First-principles data

At the PET-OMAD-S (machine-learned potential) level, TiTaNb₂ in F4̄3m shows a bulk elastic modulus of 141 GPa.

At the MACE-MPA-0 (machine-learned potential) level, BaSrMgMoO₆ in F4̄3m shows a bulk elastic modulus of 123 GPa.

According to PBEsol, MoFeCoSi in F-43m has a bulk elastic modulus of 259 GPa.

According to PBEsol, Li₂Mg₂TlGaO₆ in C2 has a bulk elastic modulus of 130 GPa.

At the PBEsol level, wurtzite ZnSe in P6₃mc (under an applied pressure of 2 GPa) shows a bulk elastic modulus of 74 GPa. In the lab, ZnSe (F-43m) at ambient pressure shows a bulk modulus of 61.8 GPa.

At the PBEsol level, Ta2NbN3 in Ima2 shows a bulk elastic modulus of 319 GPa.

According to r²SCAN+D3(BJ), BiSb₃S₄Te₂ in Cm has a bulk elastic modulus of 29 GPa.

At the optPBE-vdW level, BaRhPO₆ in P312 shows a bulk elastic modulus of 110 GPa.

At the PBEsol level, CrCu₃Te₃Se in R3m shows a bulk elastic modulus of 33 GPa.

At the PET-OMat-S (machine-learned potential) level, HfZr₂Ti₃Nb₃Pd₃ in Cmm2 shows a bulk elastic modulus of 136 GPa.

At the rVV10 level, Sn₃As₂P in C2/m shows a bulk elastic modulus of 33 GPa.

According to HSE06, LiZrIrPb in F-43m has a bulk elastic modulus of 145 GPa.